Computed values

gaseous GeMe3(CH2Ph) | PBE0-D3(BJ) | shortest Ge-C bond length (center to ligand): 1.949 Å | largest Ge-C separation between central Ge and a ligand C: 1.976 Å | IAO atomic charge at the Ge centre: 1.02 e | Bader partial charge on the Ge centre: 1.60 e